Task: estimate the transition-state theory on optB88-vdW//r2SCAN+rVV10 result for the reaction O-H* + HfCpCl3 → O-HfCl3* + CpH (HfCpCl3 = trichloro(cyclopentadienyl)hafnium) at a full inhibitor layer of aniline (bound by aniline + OH* → C6H6N* + H2O; 4.2 per nm²), less one molecule per cell, on amorphous HfO2 with 6.7×10¹⁴ OH/cm² (in-plane cell area 1.19 nm², pressure of the gas 10 Pa) (remark: not checked against measurements; one patch of a glass that a learned potential made; with estimated vibrations).
Answer: log10 of the net rate per site in s⁻¹, ignoring competing reactions (150 °C) -7.2, log10 of the net rate per site in s⁻¹, ignoring competing reactions (250 °C) -6.2 and log10 of the net rate per site in s⁻¹, ignoring competing reactions (350 °C) -5.5

Task: estimate the transition-state theory on rev-vdW-DF2//r2SCAN+rVV10 result for the reaction Mo(cht)(CO)3 → C10H7MoO3* + H* (by C-H scission, on the surface's metal atoms; Mo(cht)(CO)3 = tricarbonyl(cycloheptatriene)molybdenum) at a full inhibitor layer of bis(dimethylamino)dimethylsilane (bound by SiMe2(NMe2)2 → SiC4H12N* + C2H6N*; 1.1 per nm²), less one molecule per cell, on TiN(100) (clean surface) (in-plane cell area 1.78 nm², pressure of the gas 10 Pa) (remark: not checked against measurements; assumes that the H is carried off; with estimated vibrations).
Answer: log10 of the net rate per site in s⁻¹, ignoring competing reactions (150 °C) -3.3, log10 of the net rate per site in s⁻¹, ignoring competing reactions (250 °C) -0.8 and log10 of the net rate per site in s⁻¹, ignoring competing reactions (350 °C) -1.1